| formula | symmetry | system | method | remark | result |
|---|---|---|---|---|---|
| HfNb2C3 | I4/mmm | spin-orbit: if heavy | the Boltzmann equation for a metal (r²SCAN, scaled by Ziman's formula, with PBEsol's spin-orbit correction) | - | Ziman resistivity ρe-ph at T = 77 K (r²SCAN plus SOC correction, if any) 4.05 μΩ cm |
| full-Heusler Sr2AuBi | - | - | r²SCAN+rVV10 | - | atomic volume 31 Å3/atom |
| Ba2PtAl | R3m | - | r2SCAN | - | atomic volume 38 Å3/atom |
| Mg2Zn2TeSe3 | C2 | - | HSEsol | - | ε∞ 5.38; lowest zone-center optical phonon frequency 69 cm⁻¹; highest zone-centre phonon wavenumber with the longitudinal-optical (LO) correction 319 cm⁻¹ |
| KTa3O8 | P21/c | - | r2SCAN | - | phononic thermal conductivity κph parallel to the crystallographic a axis at 300 K from the BTE at the r2SCAN level 1.65 W/m-K; lattice thermal conductivity along the b axis at 300 K (BTE, r2SCAN) 3.16 W/m-K; κL,c(300 K) from DFT (r2SCAN) + phonon BTE 1.63 W/m-K; Λ50 at 300 K (phonon BTE, r2SCAN) 15.7 nm; mean κ_lat at 300 K with no phonon–isotope scattering (r2SCAN phonon BTE) 2.12 W/m-K; proportion of heat-carrying phonon scattering due to four-phonon interactions in an r2SCAN BTE calculation at 300 K 8.2 % |
| Sr2CaRh | Cmcm | - | r²SCAN+rVV10 | - | modulus of rigidity (G) 13 GPa; Young's modulus (Y) 32 GPa |
| Ba2P7Cl | P21/m | - | HSE06 | - | calculated Eg (direct) 2.68 eV; density ρ 3.38 g/cm³; E_compound − E_competing phases -2 meV/atom |
| (20-21) DyNiZn surface | P-62m | no spin | r2SCAN | - | surface energy σ 1.4 J/m^2 |
| Cu2MnTe3 | Imm2 | - | r²SCAN, with independent particles | - | film extinction coefficient at 248 nm 1.74; n (film, λ = 248 nm) 2.71 |
| LaAgIn5 | P4/mmm | - | anisotropic Eliashberg theory in PBEsol | - | anisotropic Eliashberg Tc 0.7 K |
| cubic double perovskite Ba2MgWO6 | - | - | HSE06 | - | calculated Eg (direct) 4.47 eV; calculated E_gap with SO coupling 4.40 eV; density ρ 7.23 g/cm³; E_compound − E_competing phases -44 meV/atom |
| CrNbO4 | C2/m | - | Boltzmann equation in r²SCAN+U | without scattering by spins | ratio of κph along the most conductive direction to that along the least conductive (300 K, Boltzmann equation, r²SCAN+U) 1.65; smallest principal value of the lattice thermal conductivity tensor at 300 K from the Boltzmann transport equation with r²SCAN+U 17.28 W/m-K; mean phonon thermal conductivity κph at 300 K calculated using r2SCAN with a Hubbard U correction 21.57 W/m-K |